Calculated properties

Crystal	System	Theory	Remark	Result
Cl substituting for Mo at the coincidence interface of tetragonal MoSi2(110) with Ti-terminated TiN(111)	most stable site, one solute atom per 0.71 nm², matched at 4:9 surface cells, rotated by 0.1°, TiN strained by 0.9% and 0.6%	r²SCAN	an idealized interface, with no sites tried inside the TiN	nearest Si neighbour distance from the Cl solute 2.29 Å; nearest Ti neighbour distance from the Cl solute 2.32 Å; q_Bader of the Cl solute -0.93 e; magnetic moment of the Cl solute (Hirshfeld) 0.00 μB; Voronoi volume of the Cl solute 15.5 Å3
Cl substituting for Si at the coincidence interface of tetragonal MoSi2(110) with Si-terminated 3C-SiC(111)	ground-state solute site, one solute per 0.71 nm² of interface, lattice-matched at 4:9 surface cells with a 0.1° twist, SiC strained by -2% and -2.3%	r²SCAN	an idealized interface, with no sites tried inside the SiC	nearest Si neighbour distance from the Cl solute 2.20 Å; nearest Mo neighbour distance from the Cl solute 2.63 Å; q_Bader of the Cl solute -0.80 e; magnetic moment of the Cl solute (Hirshfeld) 0.00 μB; Voronoi volume of the Cl solute 16.2 Å3
Cl substituting for Co at the coincidence interface of Si-terminated CoSi2(111) with N-terminated WC-type TaN(0001)	ground-state solute site, one solute per 0.86 nm² of interface, lattice-matched at 7:12 surface cells with a 10.9° twist, TaN strained by -2.2% and -2.2%	r²SCAN	an idealized interface, with no sites tried inside the TaN; a lower structure may exist; the clean interface may be only metastable	nearest Si neighbour distance from the Cl solute 2.45 Å; nearest N neighbour distance from the Cl solute 2.69 Å; q_Bader of the Cl solute -0.80 e; Voronoi volume of the Cl solute 15.2 Å3